Calculated properties

compound	space group	system	theory	remark	substitution energy [eV]
ordered Hf₀.₂₅Ti₀.₇₅Si₀.₇₅Ge₀.₂₅	No. 6	substitutional zirconium on the titanium site (site 3 of 3), 1 in 12	r2SCAN meta-GGA	-	-0.3
Co1 Si1 Ti1	No. 157	substitutional bismuth on the silicon site (next to 3 Co and 6 Ti), 1 in 9	SevenNet-l3i5 (machine-learned potential)	-	2.7
Bi1 S4 V1	No. 187	substitutional cadmium on the bismuth site, 1 in 4	DFT-LDA	doubtful: it includes the strain energy of another functional's geometry	-0.4
Ag1 Na1 Sc2 Se2 Te2	No. 123	substitutional zinc on the silver site, 1 in 4	DFT-LDA	doubtful: it includes the strain energy of another functional's geometry	-0.5
molybdenum mononitride	No. 194	substitutional sulfur on the nitrogen site, 1 in 16	DFT-LDA	doubtful: it includes the strain energy of another functional's geometry	2.4
antiperovskite Y3TlC	Pm-3m	Ge substituting for Tl, 1 in 8	DFT-LDA	doubtful: it includes the strain energy of another functional's geometry	-0.4
C2 Mo3 N2 Nb1	No. 156	substitutional sulfur on the nitrogen site (next to 3 Mo and 3 Nb), under +1.2% of biaxial strain in the (0001) plane, 1 in 8	DFT (PBE)	-	1.5
ordered In₀.₆₂₅Al₀.₃₇₅P₀.₅As₀.₅	No. 1	substitutional cadmium on the indium site (site 2 of 5), 1 in 10	r2SCAN meta-GGA	-	1.0